Calculated properties

Crystal  Case  Method  Remark  O K-edge absorption onset at a cross section of 0.25 Mb [eV]  Intensity-weighted mean energy of the O K-edge absorption (528–548 eV) [eV]  O K-edge XAS peak position (1st of 3 peaks) [eV]  Energy position of oxygen K-edge XANES peak 2 of 3 [eV]  O K-edge absorption peak energy (3rd of 3 peaks) [eV]
amorphous InGaZnO4 of low density (5.53 g/cm³)  O atom (neighbours Ga at 1.89 Å (which has 4 O), In at 2.10 Å (5 O), In at 2.11 Å (6 O)), defect-free, quenched sample 2, 1 eV broadening, energy scale calibrated to ZnO's measured peak  r²SCAN with a full core hole  such values missed their lab check; a learned potential made the glass  531.92  538.31  533.4  536.9  539.4